Computed values

formula & case & functional & result \\
\hline
vapor-phase ligand metathesis of Pt(CH2CHCH2)2 with Ga(CH3)3 giving Pt(CH2CHCH2)(CH3) and Ga(CH2CHCH2)(CH3)2 & - & ωB97X-D3(BJ) & interatomic distance R(Pt-C) of the newly created bond in the first product 2.04 Å; BO_Mayer(Pt–C) of the new bond in product 1 0.95; Hirshfeld stockholder charge on the first product's platinum atom 0.24 e; Ga–C internuclear separation for the new bond in the second-listed product 1.99 Å; Ga–C Mayer bond order in the second product (new bond) 1.19; net charge on Ga in the second product from Hirshfeld population analysis 0.48 e \\
an intermediate of the gas-phase protolysis PtH(CH3)(cod) + H2 → PtH2(cod) + CH4 & singlet, whose only reacting bonds are the old Pt-C and the new Pt-H; cod: 1,5-cyclooctadiene & ωB97X-D3(BJ) & scissile Pt–C bond distance 2.16 Å; Pt–C Mayer BO (bond cleaved in the reaction) 0.77; length of the H-H bond cleaved in the reaction 2.08 Å; Mayer bond order of the H-H bond cleaved in the reaction 0.04; r_Pt–H (bond formed during the reaction) 1.62 Å; Mayer bond order for the platinum–hydrogen bond established in the course of the reaction 0.76 \\